We ran DFT-r2SCAN on calcium palladium antimonide (CaPd2Sb2) [P4/nmm] and found that its plasma energy ħω_p is 4.18 eV, its square root of the mean-square Fermi velocity is 6.28 ×10⁵ m/s, its ρλ is 18.6 ×10⁻¹⁶ Ω m², its ωp,min is 3.73 eV, its ħω_p (max) is 4.39 eV and its product of bulk resistivity and mean free path (ρ0λ) along the optimal axis is 16.7 ×10⁻¹⁶ Ω m². We ran DFT-r2SCAN on BiBeF5 [C2/c] and found that its calculated lowest direct energy gap with spin–orbit effects is 3.91 eV. We ran r2SCAN+U on lithium magnesium vanadium oxide (Li2MgVO4) [P2/m] and found that its heat of formation is -2.59 eV per atom. When LaPdAgSn2 intermetallic [I-4m2] is calculated with DFT-r2SCAN, the density of states at the Fermi level is 0.38 per eV per atom. When manganese tetrachloride (MnCl4) [P2/c] is calculated with r2SCAN+U+rVV10, the main component Vzz of the EFG tensor at Mn is 1.93 ×10²¹ V/m², the quadrupole asymmetry parameter for manganese is 0.30, the magnitude of CQ(Mn) is 15.4 MHz and the frequency of the uppermost Mn NQR line is 4.54 MHz. We ran r2SCAN+rVV10 shifted to the HSE06 gap on AuCs4Br2Cl [P2/m] and found that its direct-transition absorption onset at α = 1 × 10⁴ cm⁻¹ is 4.08 eV, its calculated absorption onset energy minus bandgap is 0.12 eV, its direct-transition absorption onset at α = 10 × 10⁴ cm⁻¹ is 4.15 eV, its 589 nm absorption coefficient due to k-conserving transitions is 0.00 per μm and its limiting efficiency of a 0.5-micrometre-thick solar cell based on the direct absorption spectrum is 0.0 %. When Mg2Pd8In intermetallic [C2/m] is calculated with DFT-r2SCAN, the real permittivity ε′ at 633 nm is -7.6 and the absorptive part ε2 of the complex permittivity for 633 nm light is 19. We ran DFT-r2SCAN on LaScIr4 intermetallic [F-43m] and found that its density of states at the Fermi energy including spin-orbit interaction is 0.71 per eV per atom and its cohesive energy with SOC is 6.30 eV per atom.